Compound & Symmetry & System & Theory & Remark & Result \\
\hline
Al$_{5}$As$_{5}$GaP & Cm & lattice fixed to that of InAl$_{5}$PAs$_{5}$ & r2SCAN & - & mean distance to the nearest neighbour 2.458 Å; mean distance from the Ga site to its 4 nearest neighbours 2.479 Å \\
GaN$_{2}$Y & R-3m & lattice fixed to that of YInN$_{2}$ & PBEsol & - & mean distance to the nearest neighbour 2.350 Å; mean distance from the Ga site to its 6 nearest neighbours 2.325 Å \\
FeSbSe$_{4}$ & - & two-dimensional crystal & PBE & not the ground state & mean distance to the nearest neighbour 2.502 Å; height between the outermost atoms 3.302 Å; lattice constant a 3.568 Å; lattice constant b 6.474 Å; mean distance from the Sb site to its 6 nearest neighbours 2.817 Å \\
HfS$_{2}$Se$_{2}$Ti & - & two-dimensional crystal, biaxially strained in plane by +0.5% & PBEsol & - & mean distance to the nearest neighbour 2.491 Å; height between the outermost atoms 3.235 Å; shortest distance from Se to its first shell of neighbours 2.563 Å; longest distance from Se to its first shell of neighbours 2.634 Å \\
NbO$_{8}$W$_{3}$ & Cm & lattice fixed to that of NbV$_{3}$O$_{8}$ & PBEsol & - & mean distance to the nearest neighbour 1.901 Å; mean distance from the W site to its first shell of neighbours 1.973 Å \\
BrGeN & - & two-dimensional crystal, lattice fixed to that of TiNBr & PBE & - & mean distance to the nearest neighbour 2.214 Å; height between the outermost atoms 5.553 Å; mean distance from the Ge site to its 4 nearest neighbours 2.040 Å \\
HfS$_{4}$V & P-6m2 & +1.6% biaxial strain parallel to (0001), zero out-of-plane strain & PBE+D3(BJ) & - & mean distance to the nearest neighbour 2.472 Å; shortest distance from V to its first shell of neighbours 2.421 Å; longest distance from V to its first shell of neighbours 2.421 Å \\
C$_{8}$Nb$_{7}$Ta & P2/m & +2% biaxial strain parallel to (001), zero out-of-plane strain & PBEsol & - & mean distance to the nearest neighbour 2.249 Å; shortest distance from Nb to its first shell of neighbours 2.251 Å; longest distance from Nb to its first shell of neighbours 2.263 Å \\
Sn2GeSi3N8 & Pm & +2.25% shear strain between [010] and [100] & PBE & - & mean distance to the nearest neighbour 1.799 Å; shortest distance from N to its first shell of neighbours 1.731 Å; longest distance from N to its first shell of neighbours 2.058 Å \\
RhRu$_{5}$ & P-3m1 & +2.4% biaxial strain parallel to (0001), zero out-of-plane strain & PBE & - & mean distance to the nearest neighbour 2.669 Å; shortest distance from Rh to its first shell of neighbours 2.721 Å; longest distance from Rh to its first shell of neighbours 2.788 Å \\
S$_{2}$SeSn$_{3}$ & P-3m1 & lattice fixed to that of Pb$_{3}$S$_{2}$Se & PBEsol & - & mean distance to the nearest neighbour 2.975 Å; mean distance from the Sn site to its 6 nearest neighbours 2.982 Å \\
Ge$_{2}$RbRu$_{2}$ & Fddd & +2% biaxial strain parallel to (100), zero out-of-plane strain & PBE & - & mean distance to the nearest neighbour 2.663 Å; shortest distance from Ru to its first shell of neighbours 2.450 Å; longest distance from Ru to its first shell of neighbours 2.474 Å \\